ZB indium phosphide, complex formed by P-site N and P-site O, charge -1, C1 but nearly Cs symmetry, local vibrational mode: the 3rd highest of 5 | HSE06 at r2SCAN's lattice | harmonic vibrational frequency (64-site supercell, single k-point) 439 1/cm
α-cristobalite SiO2(101) with 4.9 single silanols per nm², band of the bend of OH bonded to Si (mixed with the Si-O stretch of OH bonded to Si; motion of the slab's own bonds; 5 modes per cell) at the reacting site after the step O-HfCl3* + Me2NNH2 → O-HfCl2(NHNMe2)* + HCl (earlier: HfCl4 binds at O-H and loses Cl as HCl), 1.6 nm² cell | PBEsol (remark: such values missed their lab check in r2SCAN+rVV10; the product may have lower forms) | intensity-weighted mean harmonic frequency 858 1/cm